DFT results

With LAK on r2SCAN geometries, we obtain for an O atom (bonded to 1 In and 2 Ga; 2.47 Å from the defect) at an O vacancy holding one H (charge -1; as H on metal; the missing O was bonded to 2 In and 1 Ga; nearest metals In at 1.6 Å, Ga at 2.4 Å, In at 2.4 Å, Ga at 2.8 Å and Zn at 3.1 Å) in amorphous In-Ga-Zn oxide (In:Ga:Zn = 2:3:1) (remark: such values missed their lab check; a learned potential made the glass; metals trap two of the electrons, and in HSE06 such forms are almost never as stable as charge +1) a ¹⁷O quadrupole coupling constant (C_Q) of 5.38 MHz.

Calculations on the reaction Hf* + 4 F* + 2 HBr(g) → Hf vacancy + HfF2Br2(g) + 2 HF(g) at a top Hf atom (originally bonded to 6 F; already out on the surface, 6.3 Å from its lattice site) on F-covered monoclinic HfO<sub>2</sub>(-111), 18.3 F atoms/nm² (after surface restructuring, in a cell of 1.31 nm²) with r2SCAN+rVV10 (remark: this method missed its lab check on which materials etch; the surface has many rebuilt forms, and lower ones may exist; the surface is metastable, as it has a lower form) yield an overall reaction energy per atom removed of 2.96 eV.

Calculations on a surface Ti atom (bonded to 5 O, and to F of the adsorbate; 1.6 Å below the adsorbate-free surface's top heavy atom; one of 2 alike) beside reacted XeF2 (split into Xe (with no bond to the surface) and 2 × F (on Ti)) on OH-terminated anatase TiO<sub>2</sub>(001) (4.7 terminal OH nm⁻²) (0.78 nm⁻² coverage) with r2SCAN ΔSCF on r2SCAN+rVV10 geometries (remark: its lab check passed, but had no case like this; the real surface's full reconstruction is left out; its calibration, in a metal, may not carry over; other products may be lower; less sure for a transition metal in a compound) yield a Ti 2p3/2 binding energy (referenced to the vacuum level of the adsorbate-free surface, calibrated to one measured line) of 463.51 eV.

Calculations on VC (space group Fm-3m) (tensile loading in the [100] direction, uniaxial stress state) with r²SCAN (remark: past the first instability in r2SCAN) yield a transverse strain along [010] at 5% tensile strain of -0.8 %, a transverse strain along [010] at 7.5% tensile strain of -1.2 %, a transverse strain along [010] at 10% tensile strain of -1.5 %, a transverse strain along [010] at 12.5% tensile strain of -1.8 %, a transverse strain along [010] at 15% tensile strain of -2.1 % and a transverse strain along [010] at 17.5% tensile strain of -2.4 %.

Calculations on a Ga atom (bonded to 4 O; 2.67 Å from the defect) at an O vacancy with one H 2.6 Å away (charge -1; as H on metal; the missing O was bonded to 2 In and 1 Ga; the metals nearest to the vacant site are Ga at 1.6 Å, In at 1.9 Å, In at 2.0 Å, Ga at 3.6 Å and In at 3.7 Å) in amorphous ternary oxide containing indium and gallium in a mole ratio of 1 to 1 with LAK on r2SCAN geometries (remark: such values missed their lab check; a learned potential made the glass; metals trap two of the electrons, and in HSE06 such forms are almost never as stable as charge +1) yield a ⁷¹Ga quadrupole coupling constant (C_Q) of -22.1 MHz.

Calculations on a free-standing 0.66 nm thick (101) film of Pt2Si (space group I4/mmm) (6 atomic layers, both faces Pt-terminated and cut 0.82 Å above the next Si layer, 300 K, current along [1-1-1]) with PBEsol + non-self-consistent spin-orbit coupling on rescaled r2SCAN geometries (remark: not checked against measurements) yield a ballistic conductance divided by width (G<sub>b</sub>/W) of 4.07 G₀/nm, a G<sub>ballistic</sub>/A of 0.481 ×10¹⁵ S/m², a ballistic conductance per unit area relative to bulk of 0.636 and a conductivity relative to bulk at the same constant relaxation time of 0.543.

Calculations on an O atom (bonded to 2 Ga and 1 Zn; 3.34 Å from the defect) at an O vacancy (charge +2; the missing O was bonded to 3 Ga and 1 Zn; nearest metals Ga at 2.4 Å, Ga at 2.4 Å, Ga at 2.5 Å, Zn at 2.7 Å and Zn at 3.0 Å) in amorphous ternary oxide containing gallium and zinc in a mole ratio of 2 to 1 with r²SCAN (remark: not checked against measurements; a learned potential made the glass; includes a lasting rearrangement of the glass; without the cell's charged background, about 0.2 eV higher per unit of positive charge; with the core hole its sign may differ) yield an initial-state O 1s core-level binding energy shift relative to the O average in the defect-free film of 0.41 eV and an O 1s binding energy shift without final-state effects, relative to the same atom in the absence of the defect of 0.38 eV.

With PBE0-D3(BJ)//ωB97X-D3(BJ), we obtain for the gas-phase oxidative addition of HBr to Rh(CH<sub>2</sub>CHCH<sub>2</sub>)(CO)<sub>2</sub> to form RhH(CH<sub>2</sub>CHCH<sub>2</sub>)Br(CO)<sub>2</sub> (remark: the same calculation in ωB97M-V missed its lab check on activation energies) a 298 K activation enthalpy for the singlet channel measured from the separated-reactant asymptote of 37.2 kJ mol⁻¹.

With GGA-PBEsol, we obtain for S substitution for Si at the Si-terminated NiSi<sub>2</sub>(111) ∥ O-terminated α-quartz SiO<sub>2</sub>(0001) CSL interface (Γ = 1/0.88 atoms/nm², 7:4 interface supercell, twisted by 19.1°, SiO<sub>2</sub> lattice strained 2.4% and 2.4%) (remark: the same calculation in r2SCAN missed its lab check; an idealized interface, with no sites tried inside the SiO2; the partner has distorted; the conductor would break within itself first; the bare oxygen-rich face may have a lower form) a Δ(2γ_int) per solute atom in the Rice-Wang model, solute on the NiSi<sub>2</sub> fracture surface (negative = embrittling) of -1.43 eV.

Calculations on interstitial O in amorphous In-Ga-Zn-O with an In:Ga:Zn atomic ratio of 2:1:1 (site where it relaxes to a peroxide ion in the 0 charge state, with one O coordinated to In at 2.12 and 2.22 Å and the other to Zn at 2.01 Å and In at 2.16 Å) with HSE06 (relaxed in HSE06) (remark: a learned potential made the glass; not checked against measurements, and a related check on crystals missed; one site in one model) yield a (−/0) charge transition level below the CBM of -0.05 eV, a (2−/−) charge transition level below the CBM of 0.79 eV and a (2−/−) charge transition level above the VBM of 1.54 eV.

Calculations on the reaction O-H* + AlMe3 → O-AlMe2* + CH4 (first ligand exchange) on AlN(10-10) terminated by Al–OH and N–H groups (one per surface Al and N, respectively) (slab area 0.93 nm² per cell) with r2SCAN+rVV10 yield an Al–O interatomic distance for the new bond in the product structure of 1.75 Å.

Calculations on cyclo[CH(SiCl<sub>3</sub>)CHCHCHCH] adsorbed on a Mo/Si-terminated tetragonal MoSi<sub>2</sub>(110) slab with rev-vdW-DF2 (remark: this method missed its lab check on binding energies; some starts fell apart, so it may be short-lived) yield a Gibbs adsorption energy within the harmonic approximation at 200 °C and 10 Pa of -0.30 eV, a Gibbs adsorption energy within the harmonic approximation at 300 °C and 10 Pa of 0.01 eV and a Gibbs adsorption energy within the harmonic approximation at 400 °C and 10 Pa of 0.32 eV.

With r2SCAN+rVV10, we obtain for single cobalt adatom on suspended monolayer ZrS<sub>2</sub> (1T polytype) without defects (remark: not checked against measurements; assumes that the spin changes freely) a through-sheet diffusion barrier from the deepest site of 2.31 eV.

With HISS, we obtain for near-interface V_O, SiO<sub>2</sub> on the polar faces of Al<sub>0.25</sub>Ga<sub>0.75</sub>N (SiO<sub>2</sub>/Al<sub>0.25</sub>Ga<sub>0.75</sub>N interface #2 (N-polar, (000-1)), 5.8 Å on the amorphous SiO<sub>2</sub> side, bonded to 2 Si, E<sub>F</sub> at the valence-band top of Al<sub>0.25</sub>Ga<sub>0.75</sub>N, O<sub>2</sub> molecules as reference) (remark: one site in one model; not checked against measurements) a formation energy (q = 0) of 5.65 eV.

With HSE06-D3//r2SCAN+rVV10, we obtain for NH<sub>2</sub> on InP(100) (2×2) with P dimers each bearing a single H (coverage 0.72 per nm², reacted: NH3 (with H from the surface, unbound)) (remark: not checked against measurements; other products may be lower) an E<sub>ads</sub> for reactive adsorption from the gas phase (negative if exothermic) of -2.00 eV.

With GGA-PBEsol, we obtain for an isolated Mn adatom on Cu(110) under 3% biaxial tensile strain (remark: the same calculation in r2SCAN+rVV10 missed its lab check on metal adatoms; the adatom is metastable, as it's lower once it enters or rearranges the surface) an adatom adsorption energy E<sub>ads</sub> (gas-phase atom as zero, negative if bound) of -3.471 eV.